Calculated properties

Ga dangling bond (backed by three As) with added OH near the interface of Al2O3 on In0.5Ga0.5As(110), 0.8 Å into In₀.₅Ga₀.₅As from interface 2, the lower-side (110) In₀.₅Ga₀.₅As–Al₂O₃ interface
functional: HISS
remark: one site in one model; shallow levels aren't counted; a lower structure may be missing; the passivant also bonds to other atoms; includes a wider rearrangement of the stack
charge state with the lowest formation energy at every Fermi level in the In₀.₅Ga₀.₅As gap: 0.00 e

ionizing collision of an electron with a free SiHF₂ molecule producing SiF₂ + H⁺ + 2e
functional: PBE0-D3(BJ)//ωB97X-D3(BJ)
remark: not checked against measurements
minimum energy thermochemically required for the reaction at 0 K: 15.46 eV

the gas-phase reaction Sn(iPr)(NMe2)3 + NH3 → Sn(iPr)(NH2)(NMe2)2 + HNMe2
functional: r2SCAN-D4//PBE0-D3(BJ)
remark: not checked against measurements; the barrier from the reactants' complex may be much higher
one-step enthalpic barrier at 298 K, measured from the isolated reactants: 29.9 kJ/mol

single hydrogen atom at an oxygen vacancy site in amorphous In-Ga-Zn oxide, cation ratio In:Ga:Zn = 5:1:3
functional: DD-PBE0
remark: a learned potential made the glass; not checked against measurements
spread (1σ) over sites in the reaction energy per H of H₂ gas filling the vacancy, with charge 0 empty and +1 filled and the Fermi energy at the CBM: 0.33 eV
spread (1σ) over sites in the reaction energy per H of H₂ gas filling the vacancy, with charge +2 empty and +1 filled and the Fermi energy at the CBM: 0.27 eV

parallel-stacked bilayer GaS halfway between the AbbA BccB and AbbA CaaC stackings, registry given bottom first, anions in caps, applied Ez = D/ε0 with z pointing up, frozen ions
functional: rev-vdW-DF2
remark: not checked against measurements
energy relative to AbbA BccB stacking at 2 V/nm: 13.11 meV per unit cell

gaseous BMe3(PH3), name: trimethyl(phosphine)boron
functional: ωB97M-V//ωB97X-D3(BJ)
cation relaxation energy (E_relaxed − E_neutral geometry): -1.07 eV

a-SiO₂ (4.1 OH/nm²), tricarbonyl(cycloheptatriene)molybdenum adsorbed on a full inhibitor layer of butylphosphonic acid (bound by BuPO3H2 + OH* → PC4H10O3* + H2O; 3.4 per nm²), less one molecule per cell,, surface cell area 1.45 nm²
functional: transition-state theory on ωB97M-V//r2SCAN+rVV10
remark: not checked against measurements; one patch of a glass that a learned potential made; the slab has a lower form; with estimated vibrations
activation energy of non-dissociative desorption at 250 °C (Arrhenius): 0.67 eV
log10 k_des (k_des in s⁻¹) for desorption of the intact molecule at 150 °C: 10.0
log10 k_des (k_des in s⁻¹) for desorption of the intact molecule at 250 °C: 11.5
log10 k_des (k_des in s⁻¹) for desorption of the intact molecule at 350 °C: 12.5

freestanding (011)-oriented ZrO₂ thin film 8 cation layers thick, cut from the ferroelectric orthorhombic Pca2_1 phase, P ∥ c, 5 H₂O(ads) per face, 38 Å² cell
functional: r2SCAN+rVV10
remark: not checked against measurements
average nearest-neighbour bond length in cation plane 1 starting from the polarisation's positive face: 2.134 Å
average nearest-neighbour bond length in cation plane 2 starting from the polarisation's positive face: 2.147 Å
average nearest-neighbour bond length in cation plane 3 starting from the polarisation's positive face: 2.135 Å
average nearest-neighbour bond length in cation plane 4 starting from the polarisation's positive face: 2.135 Å
average nearest-neighbour bond length in cation plane 5 starting from the polarisation's positive face: 2.131 Å
average nearest-neighbour bond length in cation plane 6 starting from the polarisation's positive face: 2.138 Å

gaseous VO(OiPr)2, name: diisopropoxooxovanadium
functional: ωB97X-D3(BJ)
vibrational zero-point energy: 5.473 eV

gas-phase reaction MgCl(NEt2) → MgCl + NEt2
functional: PBE0-D3(BJ)
remark: not checked against measurements
enthalpy of bond dissociation at 298 K: 274.5 kJ/mol
ΔrS(298 K, 1 bar): 160 J/(mol K)

Ir, (v_Ir + Ta_Ir) complex, at the lowest point of the migration energy curve
functional: GGA-PBEsol
remark: a rival form or path lies close; this method missed its lab check
minimum principal component of the elastic dipole tensor (positive = expansive): -8.6 eV
P2, elastic dipole tensor eigenvalue with P1 ≤ P2 ≤ P3 (positive for expansion): -5.0 eV
largest eigenvalue of the defect force-dipole tensor (positive when the defect expands the lattice): -4.6 eV

Zr-substituted ZnO (P63mc, Zn-site dopant fraction 2.78%, dopant concentration 1.2×10²¹ cm⁻³), neutral dopants in a periodic supercell, undoped r2SCAN lattice parameters, without SOC
functional: r2SCAN meta-GGA
remark: not checked against measurements
electron–dopant scattering potential (rms matrix element × cell volume) for states 0.60 Å⁻¹ apart and 1.05 eV from the band edge: 19 eV Å³